DFT results

When Pt2Sn3 (P21/m) (+3% biaxial strain in the (010) plane) is calculated with DFT-PBEsol, the D(E) averaged from about 0.2 eV below to about 0.2 eV above E$_{F}$ is 0.352 states/eV per atom, the strain energy is 13.60 meV/atom and the mean biaxial stress (tension positive) is 3.033 GPa.

We ran DFT-PBEsol on Hg$_{3}$Sn$_{2}$Se$_{2}$Te$_{3}$ (C2/m) and found that its D(E) averaged from about 0.2 eV below to about 0.2 eV above E$_{F}$ is 0.308 states/eV per atom.

We ran DFT-PBEsol on Ni$_{3}$Mn$_{3}$Fe (R3m) and found that its D(E) averaged from about 0.2 eV below to about 0.2 eV above E$_{F}$ is 1.513 states/eV per atom.

When Pd2AgGe (P4/mmm) (on the lattice of Pd2AgSn) is calculated with optPBE-vdW (remark: doubtful: it relaxed to a cell whose proportions differ from the given one's by over 8%), the D(E) averaged from about 0.2 eV below to about 0.2 eV above E$_{F}$ is 0.604 states/eV per atom and the Fermi-surface average of v$_{F}$ is 4.096 10⁵ m/s.